DFT results

When (In, Gd)-codoped w-AlN with In on 16.7% and Gd on 16.7% of cation sites (stress-free, one quasi-random Al32In8Gd8N48 cell) is calculated with hybrid DFT (HSE06), the √(C33^D/ρ) is 7.62 km/s.
We ran LAK with a full core hole on r²SCAN geometries on an O atom (neighbours Ga at 1.84 Å (which has 4 O), In at 2.10 Å (5 O), In at 2.17 Å (5 O)) in amorphous In-Ga-Zn oxide (In:Ga:Zn = 2:1:1) (defect-free, quenched sample 1, 1 eV broadening, energy scale calibrated to ZnO's measured peak) (remark: not checked against measurements; a learned potential made the glass) and found that its O K-edge XANES peak height (absolute cross section, peak 1 of 2) is 1.09 Mb and its O K-edge XAS peak cross-section (peak 2 of 2) is 0.65 Mb.
We ran r²SCAN-D4//PBE0-D3(BJ) on the gas-phase reaction SiO → O + Si (remark: not checked against measurements) and found that its ΔHr(T = 298 K) is 780.6 kJ/mol.
When N on O's site in amorphous In-Zn oxide (In:Zn = 2:1) (at an O site originally bonded to In at 2.11 Å, In at 2.14 Å, In at 2.16 Å, Zn at 2.39 Å, Fermi level at the conduction band minimum, against ½N2 and ½O2) is calculated with hybrid DFT (HSE06) (remark: a learned potential made the glass; not checked against measurements, and a related check on crystals missed; one site in one model), the formation energy in charge state +1 is 5.03 eV and the formation energy in charge state -1 is 4.98 eV.